Simulation summary

At the HSEsol level, HfAlGa2 (P4/mmm) shows an electronic density of states near the Fermi level (within about 0.2 eV) of 0.371 states/eV per atom and an avg. Fermi velocity v_F of 8.941 10⁵ m/s.

At the optB88-vdW level, LaGa2Si2 (P-3m1) shows an electronic density of states near the Fermi level (within about 0.2 eV) of 0.396 states/eV per atom.